DFT results

Compound  Case  Method  Remark  Result
InN (10-10) surface, otherwise clean  reaction AlCl3(g) + NH2* → NH(AlCl2)* + HCl(g) (exchange with a surface group; the two bonds swap partners) at a surface In atom, a neighbouring N bears H, 1.61 nm² cell  r2SCAN+rVV10  the surface rearranged as it relaxed  ΔZPE_ads before reaction 0.03 eV
Sn_Ga near the a-SiO2/a-InGaZnO4 interface (model 2)  3.9 Å into the amorphous InGaZnO4 from interface 1, at a site bonded to 4 O, Fermi level at the VBM of amorphous InGaZnO4, against grey Sn and α-Ga  HSE06 hybrid DFT  one site in one model; a hybrid's energy for a metal is a doubtful reference; not checked against measurements  ΔEf, charge state +1 -1.32 eV